* CrB-type YGe in Cmcm, no. 63: vdW-DF3-opt1 calculated band gap 0.00 eV; vs observed: band gap 0 eV (metallic, no gap)
* V₂ReAl in P4₂/mmc, no. 131: LAK calculated band gap 0.00 eV
* Mg₃CdPbSeTe₄ in Cm, no. 8: GW (G0W0 from r²SCAN) calculated band gap 2.47 eV
* GeSn₄S₇Se₃ in P3m1, no. 156: rev-vdW-DF2 calculated band gap 0.16 eV
* C₂H₈ClNOSn in P-1, no. 2: HSE06+D3(BJ) calculated band gap 4.76 eV
* kyanite (Al₂SiO₅), -1.5% uniaxial deformation along [010]: HSE06 calculated band gap 7.78 eV; vs observed: unstrained Al2SiO5 (kyanite, P-1): band gap 9.4 eV (300 K, normal-incidence specular reflectance)
* Ti₄NiRh in P4/mmm, no. 123, -3% equibiaxial strain in (001): HSE06 calculated band gap 0.00 eV
* Sr₂PtAuAl₁₂ in I4/mmm, no. 139: HSE03 calculated band gap 0.00 eV
* Zn₅Hg₂Se₇ in R3m, no. 160: HSE06 calculated band gap 1.05 eV
* Ca₃P₂ in P6₃/mmc, no. 194: GW (G0W0 from r²SCAN) calculated band gap 2.73 eV
* Al₅As₄Sb in Imm2, no. 44, +2.4% equibiaxial strain in (001): TASK calculated band gap 1.87 eV
* layered hexagonal MgMoN₂: QSGW calculated band gap 1.42 eV
* Mo₃Re₅ in P4/mmm, no. 123, at the lattice parameters of Mo₃Cr₅: LDA (VWN) calculated band gap 0.00 eV
* tetragonal BiOI in P4/nmm, no. 129: HSE06+D3(BJ) calculated band gap 2.43 eV; vs observed: band gap 1.74 eV (matlockite, indirect)
* Hf₆CoSe₂ in P-62m, no. 189, +0.8% uniaxial deformation along [1-100]: PBEsol+DMFT calculated band gap 0.00 eV
* Hf₄Se₅S₃ in Pm, no. 6: HSE06+D3(BJ) calculated band gap 0.96 eV